First-principles data

## cubic Ag (Fm-3m), freestanding [100]-oriented nanowire, 1.31 nm in diameter,, 32 atoms per period
RPBE on rescaled r²SCAN geometries results
remark: not checked against measurements
excess energy over the bulk crystal (0 K): 0.235 eV/atom
excess energy per nominal surface area (0 K): 0.68 J/m²

## clean (110) surface of tungsten, MoCl5 adsorbed on a full inhibitor layer of acetylacetone (enol) (bound by Hacac → C5H7O2* + ½ H2; 2.7 per nm²), less one molecule per cell,, in-plane cell area 1.48 nm²
optB88-vdW//r²SCAN+rVV10 results
remark: not checked against measurements
molecular adsorption energy (negative if bound): -6.09 eV

## clean (0001) surface of cobalt, reaction MoO2Cl2 → MoO2Cl* + Cl* at a full inhibitor layer of aniline (bound by aniline → C6H6N* + ½ H2; 2.0 per nm²), in-plane cell area 1.47 nm²
r²SCAN+rVV10 results
remark: not checked against measurements; a higher saddle may lie on the way; from a constrained structure, not a true saddle; the inhibitors move aside, over an unknown barrier
transition-state energy (relative to the separated reactants): -2.64 eV

## clean (111) surface of copper, tetrakis(dimethylamido)hafnium adsorbed on a full inhibitor layer of 1,3-dimethylimidazol-2-ylidene (bound by IMe → C5H7N2* + ½ H2; 3.4 per nm²), less one molecule per cell,, in-plane cell area 1.48 nm²
optB88-vdW//r²SCAN+rVV10 results
remark: not checked against measurements
molecular adsorption energy (negative if bound): -1.21 eV

## tetragonal CuAl2 (I4/mcm), single Cu self-diffusion hop by the vacancy mechanism, jump distance 2.4 Å, fractional displacement (0, 0, -0.5)
PBEsol results
remark: not checked against measurements
energy barrier: 0.81 eV

## HfO2/nitrided-SiO2 gate stack on Si(001), Si atom (bonded to 4 O at 1.59 to 1.67 Å; 1.9 Å into the amorphous SiO2 from the SiO2/HfO2 interface nearest the channel's upper face) in a stack
PBEsol ΔSCF on HSE06 geometries results
remark: atoms' shifts narrowly missed their lab check; one small model of the interface; the frozen core made Si's shifts 12% too large in test molecules; includes this model's interface dipole
core-level Si 2p binding-energy shift (relative to the mean line inside the Si): 3.33 eV
initial-state part of the Si 2p shift (relative to the mean line inside the Si): 1.37 eV
final-state (screening) part of the Si 2p shift (relative to the mean line inside the Si): 1.96 eV

## wurtzite Al0.67Sc0.33N with Ga on 25% of the cation sites, stress-free, one quasi-random Al20Sc16Ga12N48 cell, uniform polarization reversal through the layered hexagonal structure
r²SCAN+rVV10 results
volume per cation site (at the transition state): 22.40 Å³
c/a ratio (at the transition state): 1.274
calculated band gap (at the transition state): 2.06 eV

## single Pd atom on suspended graphene with a hexavacancy (one C6 ring missing) whose 6 rim atoms are each saturated with one H
HSE06+rVV10 on r²SCAN+rVV10 geometries results
remark: not checked against measurements
barrier to pass through the sheet from where it lands: 0.89 eV

## a-InGaZnO4 at a low density of 4.75 g/cm³, O atom (bonded to 3 Ga; to 3 Ga and 1 Zn without the defect; 3.75 Å from the defect) at interstitial H (charge -1; as H on metal; nearest metals In at 1.9 Å, In at 1.9 Å, Ga at 3.2 Å, Ga at 3.2 Å and Zn at 3.3 Å)
LAK on r²SCAN geometries results
remark: such values missed their lab check; a learned potential made the glass; usually not the lowest form at this charge; includes a lasting rearrangement of the glass
quadrupole coupling C_Q of ¹⁷O: 4.98 MHz

## bcc V
r²SCAN results
remark: not checked against measurements
share of the projected density of states at the Fermi level (V s orbitals): 8 %
share of the projected density of states at the Fermi level (V p orbitals): 5 %
share of the projected density of states at the Fermi level (V d orbitals): 87 %

## Ta(CH3OH)(CH3O)(NH2)_ad on N-term. ε-TaN(10-11)
optB88-vdW//rev-vdW-DF2 results
remark: the same calculation in rev-vdW-DF2 missed its lab check
formation energy (against Ta(s), CH4(g), H2O(g), NH3(g) and H2(g)): -2.09 eV

## gas-phase dissociative electron attachment e⁻ + MoOCl(OMe) → MoCl(OMe) + O⁻
r²SCAN-D4//ωB97X-D3(BJ) results
remark: not checked against measurements
thermochemical threshold energy at 0 K: 5.33 eV

## gaseous ZnMe(NC4H8), name: methyl(pyrrolidino)zinc
ωB97M-V//ωB97X-D3(BJ) results
remark: not checked against measurements
vertical ionization energy: 7.45 eV
adiabatic ionization energy: 7.05 eV

## surface reaction CHCCCHCHC_ads → CHCHCCCH_ads + C_ads at the Ni/Si-terminated (111) surface of NiSi
rev-vdW-DF2 results
remark: not checked against measurements; the surface itself rearranges
reaction energy (each species adsorbed separately): 0.08 eV

## α-quartz SiO2, defect pair of a silicon vacancy and interstitial hydrogen, charge +1, spin 1, about C1 symmetry, nucleus: O with 2 Si at 1.69 to 1.70 Å, part of the defect, 2.87 Å from the atom with the most spin
HSE06 results
principal ¹⁷O hyperfine value (smallest in size): 0.79 MHz
principal ¹⁷O hyperfine value (middle in size): 1.28 MHz
principal ¹⁷O hyperfine value (largest in size): 1.74 MHz
core-polarization part of the isotropic ¹⁷O hyperfine coupling: 0.01 MHz

## diamond cubic Si, zinc-vacancy complex, total magnetization (μB): 1 for q = -1, 2 for q = -2, metastable minimum for q = -2
r²SCAN results
remark: it has rearranged away from the named sites; the spin is unsure; one charge would lose its carrier to a band; such values missed their lab check
relaxation energy (charge -1, from the geometry of charge -2): 0.02 eV
Huang Rhys factor (charge -1, from the geometry of charge -2): 0.70
effective phonon energy (charge -1, along the -1/-2 configuration coordinate): 27 meV
relaxation energy (charge -2, from the geometry of charge -1): 0.02 eV
Huang Rhys factor (charge -2, from the geometry of charge -1): 0.75
effective phonon energy (charge -2, along the -1/-2 configuration coordinate): 28 meV

## cubic Y2O3, defect pair of a silicon atom occupying an yttrium lattice site and interstitial oxygen, charge +1, on the Y site with 6 O at 2.25 to 2.33 Å, atom: O with 1 O at 1.47 Å, 1 Si at 1.75 Å and 2 Y at 2.62 to 2.82 Å, part of the defect
PBEsol ΔSCF on r²SCAN geometries results
remark: such values missed their lab check; less sure, as charge may have moved towards the hole
core-level O 1s binding-energy shift (relative to the perfect crystal): 3.61 eV

## elementary step *HI → *H + *I on Mo(110)
rev-vdW-DF2 results
remark: the saddle is mainly another motion than the bond's breaking
I-H distance in the transition state (breaking bond): 1.74 Å
magnitude of the transition state's imaginary frequency (rigid slab): 69 cm-1
net Bader charge on the adsorbate in the transition state: -0.10 e
zero-point correction to the forward barrier: -0.02 eV

## the aqueous conversion of [GeF2(OH)2(H2O)2] (octahedral, singlet) to [GeF2(OH)2] (tetrahedral, singlet), balanced by liquid water
ωB97M-V/SMD//B3LYP-D4 with no outer waters results
remark: not checked against measurements
standard Gibbs energy change at 25 °C: -13.9 kJ/mol

## clean (0001) surface of cobalt in comparison with amorphous HfO2 bearing 6.7 OH per square nanometer, initial uptake of tetrakis(dimethylamido)hafnium after the inhibitor acetylacetone (enol) (100 Pa; a layer with a one-molecule gap in each cell wherever it stays), precursor partial pressure 10 Pa
transition-state theory on optB88-vdW//r²SCAN+rVV10 (no better than guessing on published processes) results
remark: r2SCAN+rVV10 missed its lab check on sticking probabilities; first steps on ideal surfaces, not a film's selectivity; one patch of a glass that a learned potential made; the limits are for a further step that takes 1 s or no time; this approach missed its lab check on selectivity; uptake on Co(0001) may be too high; uptake on HfO2 is rough
lower limit of log10 of the uptake rate on Co(0001) over that on HfO2 (150 °C): -0.1
lower limit of log10 of the uptake rate on Co(0001) over that on HfO2 (250 °C): 0.1
lower limit of log10 of the uptake rate on Co(0001) over that on HfO2 (350 °C): 0.3
upper limit of log10 of the uptake rate on Co(0001) over that on HfO2 (150 °C): 11.9
upper limit of log10 of the uptake rate on Co(0001) over that on HfO2 (250 °C): 9.8
upper limit of log10 of the uptake rate on Co(0001) over that on HfO2 (350 °C): 7.6

## amorphous HfO2 surface with OH at an areal density of 6.7 nm⁻², surface O atom (bonded to 2 Hf, and to O of the adsorbate; 2.2 Å below the adsorbate-free surface's top heavy atom) beside adsorbed atomic O, surface concentration Γ = 0.84 nm⁻²
r²SCAN on r²SCAN+rVV10 geometries results
remark: one small patch, and a learned potential made the glass; a bond of the surface opens; less sure, as electrons probably drifted into a level that the hole pulls down
Bader charge of O (with the core hole, counting its charge): -0.40 e

## the gas-phase ion-pair formation e⁻ + InMe(NCO) → In(NCO)⁻ + CH3⁺ + e⁻
CCSD(T)//ωB97X-D3(BJ) results
remark: not checked against measurements
thermochemical threshold energy at 0 K: 9.75 eV

## gaseous V(NMe2), name: (dimethylamido)vanadium
ωB97M-V//ωB97X-D3(BJ) results
ground-state spin multiplicity: 5

## NH2/NH-terminated β-Si3N4(0001) (6.0 NH2 nm⁻², 6.0 NH nm⁻²), reaction N-SiH2I* + NH3 → N-SiH2(NH2)* + HI (co-reactant's ligand exchange; following N-H* + SiH2I2 → N-SiH2I* + HI; the grafted Si is bonded to one NH of the surface), in-plane supercell area 1.50 nm²
rev-vdW-DF2//r²SCAN+rVV10 results
remark: r2SCAN+rVV10 missed its lab check on barriers
activation barrier (from the adsorbed state): 0.41 eV
transition-state energy (relative to the separated reactants): 0.11 eV
reverse barrier (from the adsorbed products): 0.55 eV
overall barrier (largest rise from any state to a later one, desorption included): 0.91 eV